According to r2SCAN+rVV10, TlPSe2S in No. 65 has a D_calc of 5.02 g/cm3, a signed distance to the hull of all other phases (positive above) of 69 meV atom⁻¹ and a cohesive energy per atom of 3.12 eV atom⁻¹.

At the r²SCAN level, kesterite-type Ag2ZnGeS4 shows a D_calc of 4.66 g/cm3, a signed distance to the hull of all other phases (positive above) of -19 meV atom⁻¹ and a cohesive energy per atom of 3.35 eV atom⁻¹. As measured, Ag2ZnGeS4 (tetragonal) has a density of 4.6799 g/cm³ (calculated from X-ray lattice parameters).

According to r2SCAN+rVV10, rhombohedral chromium(III) sulfide has a D_calc of 3.93 g/cm3, a signed distance to the hull of all other phases (positive above) of -55 meV atom⁻¹ and a cohesive energy per atom of 4.40 eV atom⁻¹. In the lab, it shows a density of 3.77 g/cm³ (rhombohedral). In the lab, Cr2S3 (phase not stated) shows a cohesive energy of 4.05 eV per atom (heats of formation).

At the BEEF-vdW level, rhombohedral strontium uranate shows a D_calc of 7.58 g/cm3.

According to r2SCAN+rVV10, ordered K0.5Li0.5I in No. 194 has a D_calc of 3.63 g/cm3, a signed distance to the hull of all other phases (positive above) of 42 meV atom⁻¹ and a cohesive energy per atom of 2.84 eV atom⁻¹.

At the PBEsol level, NaAsS2 in No. 15 shows a D_calc of 3.09 g/cm3. Experimentally, NaAsS2 (monoclinic, P21/c) has a density of 2.86 g/cm³ (directly measured density).

According to r²SCAN, Na3Al2As3 in No. 63 has a D_calc of 3.20 g/cm3 and a cohesive energy per atom of 2.99 eV atom⁻¹.

According to PBE, La2ZnSb4 in No. 115 has a D_calc of 6.80 g/cm3, a signed distance to the hull of all other phases (positive above) of -44 meV atom⁻¹, a cohesive energy per atom of 3.71 eV atom⁻¹ and a DOS at the Fermi level of 0.39 per eV per atom.

At the r²SCAN level, HfZr2Ga2 in No. 127 shows a D_calc of 8.43 g/cm3, a signed distance to the hull of all other phases (positive above) of -4 meV atom⁻¹, a cohesive energy per atom of 5.28 eV atom⁻¹ and a DOS at the Fermi level of 0.87 per eV per atom.

At the r2SCAN+rVV10 level, Sr2PbSe3 in P-3m1 shows a D_calc of 5.71 g/cm3, a signed distance to the hull of all other phases (positive above) of 16 meV atom⁻¹ and a cohesive energy per atom of 4.32 eV atom⁻¹.

According to r²SCAN, AcBiO2Se in No. 8 has a D_calc of 8.58 g/cm3, a signed distance to the hull of all other phases (positive above) of 13 meV atom⁻¹ and a cohesive energy per atom of 5.01 eV atom⁻¹.

At the r2SCAN+U level, TlRaCoF6 in No. 216 shows a D_calc of 7.04 g/cm3 and a signed distance to the hull of all other phases (positive above) of 40 meV atom⁻¹.

At the r²SCAN level, NaPtH2 in No. 123 shows a D_calc of 8.21 g/cm3, a cohesive energy per atom of 3.19 eV atom⁻¹ and a DOS at the Fermi level of 0.112 per eV per atom.

According to r2SCAN+rVV10, Ba2ZnSb2 in No. 72 has a D_calc of 5.46 g/cm3, a signed distance to the hull of all other phases (positive above) of -58 meV atom⁻¹ and a cohesive energy per atom of 3.42 eV atom⁻¹.

At the PBEsol level, LiYAuTl in No. 216 shows a D_calc of 10.45 g/cm3.

According to r²SCAN, KNa2 in Imma has a D_calc of 0.93 g/cm3, a cohesive energy per atom of 0.97 eV atom⁻¹ and a DOS at the Fermi level of 0.554 per eV per atom.

According to r²SCAN, monazite-type bismuth phosphate has a D_calc of 6.80 g/cm3 and a cohesive energy per atom of 4.93 eV atom⁻¹. When BiPO4 (P21/m) is measured, the density is 6.323 g/cm³.

At the r²SCAN level, Bi2ScAlO6 in No. 146 shows a D_calc of 7.83 g/cm3, a signed distance to the hull of all other phases (positive above) of 48 meV atom⁻¹ and a cohesive energy per atom of 5.32 eV atom⁻¹.

According to r2SCAN+rVV10, BaMg2F6 in No. 123 has a D_calc of 3.93 g/cm3, a signed distance to the hull of all other phases (positive above) of 48 meV atom⁻¹ and a cohesive energy per atom of 5.20 eV atom⁻¹.

According to r2SCAN+rVV10, CsTlThCl6 in No. 216 has a D_calc of 4.56 g/cm3, a signed distance to the hull of all other phases (positive above) of 56 meV atom⁻¹ and a cohesive energy per atom of 4.16 eV atom⁻¹.

According to r²SCAN, ThCuGeP in No. 129 has a D_calc of 8.62 g/cm3, a signed distance to the hull of all other phases (positive above) of 57 meV atom⁻¹, a cohesive energy per atom of 5.10 eV atom⁻¹ and a DOS at the Fermi level of 0.13 per eV per atom.

According to PBE, RuPdB2 in No. 187 has a D_calc of 8.96 g/cm3, a signed distance to the hull of all other phases (positive above) of 139 meV atom⁻¹, a cohesive energy per atom of 5.91 eV atom⁻¹ and a DOS at the Fermi level of 0.16 per eV per atom.

According to r2SCAN+rVV10, KCuZnHfSe4 in No. 40 has a D_calc of 5.09 g/cm3, a signed distance to the hull of all other phases (positive above) of 134 meV atom⁻¹ and a cohesive energy per atom of 4.07 eV atom⁻¹.

At the r²SCAN level, strontium fluorochloride (SrClF) in No. 62 shows a D_calc of 4.03 g/cm3, a signed distance to the hull of all other phases (positive above) of 40 meV atom⁻¹ and a cohesive energy per atom of 4.89 eV atom⁻¹.

According to r²SCAN, CaSnN2 in No. 33 has a D_calc of 4.70 g/cm3, a signed distance to the hull of all other phases (positive above) of 25 meV atom⁻¹ and a cohesive energy per atom of 4.31 eV atom⁻¹.

According to r²SCAN, CsIr2In6Ga3 in No. 191 has a D_calc of 8.59 g/cm3, a signed distance to the hull of all other phases (positive above) of -40 meV atom⁻¹, a cohesive energy per atom of 3.54 eV atom⁻¹ and a DOS at the Fermi level of 0.28 per eV per atom.

According to r²SCAN, SnSiO4 in Cmmm has a D_calc of 5.92 g/cm3, a signed distance to the hull of all other phases (positive above) of 212 meV atom⁻¹ and a cohesive energy per atom of 5.45 eV atom⁻¹.

At the r2SCAN+rVV10 level, RbPt2S3 in R-3m shows a D_calc of 6.66 g/cm3, a signed distance to the hull of all other phases (positive above) of -49 meV atom⁻¹ and a cohesive energy per atom of 4.51 eV atom⁻¹.

According to r2SCAN+rVV10, gallium selenide (GaSe) in No. 12 has a D_calc of 4.94 g/cm3 and a cohesive energy per atom of 3.47 eV atom⁻¹. When GaSe (phase not stated) is measured, the density is 5.03 g/cm³ (298 K).

According to r2SCAN+rVV10, β-lithium phosphate has a D_calc of 2.54 g/cm3, a signed distance to the hull of all other phases (positive above) of -156 meV atom⁻¹ and a cohesive energy per atom of 5.09 eV atom⁻¹. Measurements on it find a density of 2.478 g/cm³ (lithiophosphate).

According to rev-vdW-DF2, Pb3As2 in No. 166 has a D_calc of 8.74 g/cm3, a signed distance to the hull of all other phases (positive above) of -10 meV atom⁻¹ and a DOS at the Fermi level of 0.21 per eV per atom.

At the r²SCAN level, Na2HgTiO4 in No. 13 shows a D_calc of 5.99 g/cm3, a signed distance to the hull of all other phases (positive above) of 19 meV atom⁻¹ and a cohesive energy per atom of 4.41 eV atom⁻¹.